Simulation summary

Compound; Space group; Case; Functional; Remark; Result
HfAs; R3m, rhombohedral; neutral As vacancy defect (VAs) (site 2 of 2), calculated in a cell of 28 atoms; PBEsol; -; density of electronic states g(E) within roughly 0.4 eV on either side of the Fermi level 0.356 states/eV per atom
Mn6MoCr3V2; I4mm, tetragonal; -; PBEsol; -; "density of electronic states g(E) within roughly 0.4 eV on either side of the Fermi level 1.256 states/eV per atom; mixing enthalpy with respect to P4/mmm VCr2Mn3 and P4/mmm VMo2Mn3 8.512 meV/atom"
Co2FeCr; I-4m2, tetragonal; neutral Cr antisite on the Fe site (CrFe), calculated in a cell of 32 atoms; r2SCAN; doubtful; "density of electronic states g(E) within roughly 0.4 eV on either side of the Fermi level 0.870 states/eV per atom; degree of spin polarisation around EF -56.50 %; net μ_spin per cell 20.68 Bohr magnetons; max. atomic spin moment ms 2.904 Bohr magnetons"
HfY2N3; I4/mmm, tetragonal; neutral Hf antisite on the Y site (HfY), calculated in a cell of 30 atoms; MS-PBEl; -; density of electronic states g(E) within roughly 0.4 eV on either side of the Fermi level 0.194 states/eV per atom
TaSi2; P3_112, trigonal; Ge dopant on a Ta site (GeTa), 1-in-9 replacement; PBEsol; doubtful: the average over energy may be far from the value at the Fermi level itself, and can even change the other way; density of electronic states g(E) within roughly 0.4 eV on either side of the Fermi level 0.306 states/eV per atom
NbMnPd2; P4/mmm; V substituting for Nb, 1 in 8; r2SCAN; doubtful; "density of electronic states g(E) within roughly 0.4 eV on either side of the Fermi level 0.474 states/eV per atom; degree of spin polarisation around EF -80.46 %; net μ_spin per cell 14.77 Bohr magnetons; max. atomic spin moment ms 3.648 Bohr magnetons"
TiAl2; I41/amd; Ni substituting for Al (next to 8 Al and 4 Ti), 1 in 16; optB88-vdW; -; density of electronic states g(E) within roughly 0.4 eV on either side of the Fermi level 0.507 states/eV per atom
TiSnS2Se2; Cm; As substituting for S (site 3 of 3), 1 in 12; r2SCAN+SOC; -; density of electronic states g(E) within roughly 0.4 eV on either side of the Fermi level 0.280 states/eV per atom
RhMg2Ca; Pnma, orthorhombic; neutral Mg antisite on the Ca site (MgCa), calculated in a cell of 32 atoms; HSE06; -; density of electronic states g(E) within roughly 0.4 eV on either side of the Fermi level 0.394 states/eV per atom
CoNiCu; P4mm; neutral Co vacancy (next to 4 Co and 8 Cu), 54-atom cell; r2SCAN; -; "density of electronic states g(E) within roughly 0.4 eV on either side of the Fermi level 0.902 states/eV per atom; degree of spin polarisation around EF -65.11 %; net μ_spin per cell 42.59 Bohr magnetons; max. atomic spin moment ms 2.003 Bohr magnetons"
Y2Ir5P2; P4/mmm; neutral Ir vacancy (12-fold site), 36-atom cell; PBEsol; -; density of electronic states g(E) within roughly 0.4 eV on either side of the Fermi level 0.398 states/eV per atom
RhSn; P-3m1; Co substituting for Rh, 1 in 18; PBEsol; -; density of electronic states g(E) within roughly 0.4 eV on either side of the Fermi level 0.433 states/eV per atom
TiNiGe; P4/nmm; -; HISS; -; density of electronic states g(E) within roughly 0.4 eV on either side of the Fermi level 0.265 states/eV per atom
Al10CuPtW4; Fmmm, orthorhombic; Ge dopant on an Al site (GeAl) (next to 6 Al, 1 Cu, 1 Pt and 4 W), 1-in-20 replacement; BEEF-vdW; -; density of electronic states g(E) within roughly 0.4 eV on either side of the Fermi level 0.318 states/eV per atom
Sn3In5Au4; R3m, rhombohedral; Cd dopant on an In site (CdIn) (site 1 of 5), doped with 20% cadmium; PBEsol; -; density of electronic states g(E) within roughly 0.4 eV on either side of the Fermi level 0.339 states/eV per atom
La2Pd3NiGa2; P3m1; Sr substituting for La (14-fold site), 1 in 8; HISS; -; density of electronic states g(E) within roughly 0.4 eV on either side of the Fermi level 0.436 states/eV per atom
Sn7Ge2Si7; P2, monoclinic; -; LDA; -; density of electronic states g(E) within roughly 0.4 eV on either side of the Fermi level 0.059 states/eV per atom
PdRuYLa; F-43m, cubic; Ag dopant on a Ru site (AgRu), 1-in-8 replacement; r2SCAN; -; density of electronic states g(E) within roughly 0.4 eV on either side of the Fermi level 0.497 states/eV per atom
Ti2ScCa2BaO9; P-3m1, trigonal; -; PBEsol; -; "density of electronic states g(E) within roughly 0.4 eV on either side of the Fermi level 0.424 states/eV per atom; highest Γ-point phonon frequency of the simulation cell 778.1 cm⁻¹"
CuMgO2; Cmme, orthorhombic; Au dopant on a Cu site (AuCu), 1-in-8 replacement; BEEF-vdW; -; density of electronic states g(E) within roughly 0.4 eV on either side of the Fermi level 0.258 states/eV per atom
Hf2Zr2Al3; Cmmm; neutral Al vacancy, 28-atom cell; HSE06; -; density of electronic states g(E) within roughly 0.4 eV on either side of the Fermi level 0.460 states/eV per atom
AlWO4; Cmmm, orthorhombic; -; WC; doubtful: the cell's symmetry or starting geometry may have kept it from a lower structure; density of electronic states g(E) within roughly 0.4 eV on either side of the Fermi level 0.198 states/eV per atom
Zn2Au2Ba3P4; P-3m1, trigonal; Hg dopant on a Zn site (HgZn), 1-in-8 replacement; optPBE-vdW; -; density of electronic states g(E) within roughly 0.4 eV on either side of the Fermi level 0.172 states/eV per atom
AlCuV; I4mm, tetragonal; neutral H in an interstitial position (H(i)), calculated in a cell of 27 atoms; r2SCAN; -; density of electronic states g(E) within roughly 0.4 eV on either side of the Fermi level 0.494 states/eV per atom
Rh2Mo; P2_1/m, monoclinic; -; BLYP; -; density of electronic states g(E) within roughly 0.4 eV on either side of the Fermi level 0.810 states/eV per atom
InPt8; I4/mmm, tetragonal; -; N12; -; density of electronic states g(E) within roughly 0.4 eV on either side of the Fermi level 1.006 states/eV per atom
Cu4AgCo2; R3m, rhombohedral; Au dopant on a Co site (AuCo) (site 1 of 2), doped with 12.5% gold; PBEsol; -; "density of electronic states g(E) within roughly 0.4 eV on either side of the Fermi level 0.708 states/eV per atom; degree of spin polarisation around EF -52.17 %; net μ_spin per cell 10.99 Bohr magnetons; max. atomic spin moment ms 1.645 Bohr magnetons"
YAsO; Cm, monoclinic; S dopant on an O site (SO), 1-in-10 replacement; HSE06; -; density of electronic states g(E) within roughly 0.4 eV on either side of the Fermi level 0.108 states/eV per atom
HfNb2V3N6; P3m1; Sb substituting for Nb (site 2 of 2), 1 in 8; vdW-DF-C09; -; density of electronic states g(E) within roughly 0.4 eV on either side of the Fermi level 0.408 states/eV per atom
In5S8; I-4m2, tetragonal; neutral S vacancy defect (VS) (4-fold site), calculated in a cell of 26 atoms; PBEsol; -; density of electronic states g(E) within roughly 0.4 eV on either side of the Fermi level 0.232 states/eV per atom
D03 Fe3Si; -; Cu dopant on a Si site (CuSi), 1-in-8 replacement; MGGAC; -; "density of electronic states g(E) within roughly 0.4 eV on either side of the Fermi level 0.747 states/eV per atom; degree of spin polarisation around EF -47.85 %; net μ_spin per cell 54.06 Bohr magnetons; max. atomic spin moment ms 2.581 Bohr magnetons"
6H-BaFeO3; P63/mmc; -; HSE06; doubtful: the run may have ended in a false, metastable or unconverged electronic or spin state; "density of electronic states g(E) within roughly 0.4 eV on either side of the Fermi level 0.144 states/eV per atom; degree of spin polarisation around EF 99.96 %; max. atomic spin moment ms 4.003 Bohr magnetons"